According to RPBE, a (110) slab of NaAgO [No. 216] (8.1 Å slab) has an ionization energy of 3.31 eV. According to PBE+D3(BJ), a neutral O vacancy in α-SnO [P4/nmm] (32-atom cell, Sn-rich) has a defect formation energy of 1.15 eV.